Within HSE06 on r2SCAN+rVV10 geometries, the 180° domain wall on (010) in polar orthorhombic (Pca21) Hf0.857La0.071Ta0.071O2 (with the tetragonal pattern reversed and the polar layers in register, which is locally Pbca, one random arrangement of 168 sites) (remark: not checked against measurements) is found to have a domain wall energy per unit area of -32 mJ/m².